DFT results

L12 Pt3Ag in No. 221, (001) biaxial strain, ε = +2.4% / r2SCAN meta-GGA (remark: without LO-TO splitting) / highest zone-center phonon 197 cm-1
AgZn2Al3 in P2/m / AM05 / density of states within about 0.4 eV of the Fermi level 0.314 states/eV per atom